Simulation summary

rev-vdW-DF2 predicts that the reaction cyclo[CCCHCHCHCH]* → CCHCHCHCHC* on Ru(10-11) (remark: not checked against measurements) has a reaction energy (each species adsorbed separately) of -0.62 eV.
rev-vdW-DF2//r2SCAN+rVV10 predicts that the reaction O-[C4H12NSi]* + MoOF4 → O-MoOF3* + [C4H12NSi]F at a full inhibitor layer of bis(dimethylamino)dimethylsilane (bound by SiMe2(NMe2)2 + H* → SiC4H12N* + C2H7N; 2.1 per nm²), less one molecule per cell, on amorphous SiO2 with 4.1 OH per nm² (1.45 nm² cell) (remark: not checked against measurements; one patch of a glass that a learned potential made; the reference layer relaxed to a lower form; the slab has a lower form) has a reaction energy (from the separated reactants to the adsorbed products) of -0.78 eV and a reaction energy (from the separated reactants to the separated products) of 0.02 eV.
r2SCAN+rVV10//rev-vdW-DF2 gives the loss of one H atom from adsorbed CH2CCHC(CH2)OH to the Mo(111) surface, leaving CH2CCHC(CH2)O* and H* (remark: not checked against measurements) a reaction energy (each species adsorbed separately) of -1.38 eV.
r2SCAN+rVV10 predicts that the reaction O-H* + MoCl5 → O-MoCl4* + HCl at a full inhibitor layer of 1-octanethiol (bound by OctSH + OH* → C8H17S* + H2O; 4.5 per nm²) on non-crystalline Al2O3 with 7.2 surface OH groups per square nanometer (simulation cell cross-section 1.11 nm²) (remark: not checked against measurements; one patch of a glass that a learned potential made; the separated products may be too high; the slab has a lower form) has a reaction energy (from the separated reactants to the separated products) of 0.64 eV.
optB88-vdW//rev-vdW-DF2 gives the reaction SiSiSi* → Si2* + Si* on Rh(211) (remark: not checked against measurements; an adsorbate's atoms are at most weakly bonded to each other) a reaction energy (each species adsorbed separately) of -0.29 eV.
optB88-vdW//rev-vdW-DF2 gives the loss of one F atom from adsorbed W(C2H5)F3 to the W(110) surface, leaving W(C2H5)F2* and F* (remark: this method puts whole depositions too far uphill) a reaction energy (each species adsorbed separately) of -0.15 eV.
HSE06-D3(BJ)//r2SCAN+rVV10 gives the reaction Cl* + MoO2Cl2 → MoO2Cl3* (bound by one of its O in the place of that Cl) on Si(100)-(2×1), with one Cl on each dimer atom (1.18 nm² cell) (remark: not checked against measurements) a reaction energy (from the separated reactants to the adsorbed products) of -0.43 eV.